DFT results

DFT (r2SCAN) run on LaMg₂Ni₃ (P6/mmm, hexagonal) finished: unsigned quadrupole coupling constant (QCC) of Mg = 12.1 MHz, highest Mg NQR frequency = 3.63 MHz, nickel electric field gradient (Vzz) = -9.14 ×10²¹ V/m², (Vxx − Vyy)/Vzz at the Ni site = 0.99, unsigned quadrupole coupling constant (QCC) of Ni = 35.8 MHz, highest Ni NQR frequency = 20.6 MHz
r²SCAN+rVV10 run on C₁₆H₁₂FNO₃ (P1̄, triclinic) finished: mean Bader charge on carbon atoms = 0.23 e, mean Bader charge on hydrogen atoms = 0.16 e, mean Bader charge on oxygen atoms = -1.20 e, mean Bader charge on nitrogen atoms = -1.37 e, mean Bader charge on fluorine atoms = -0.69 e
DFT (r2SCAN) run on Ba₂LaMg (P4mm, tetragonal) finished: NN La–Mg separation = 3.42 Å, NN Ba–Mg separation = 3.79 Å, NN Ba–La separation = 3.99 Å
r²SCAN+rVV10 run on C7H14BiNO2S2 (P21) finished: average volume per atom = 10.1 Å^3/atom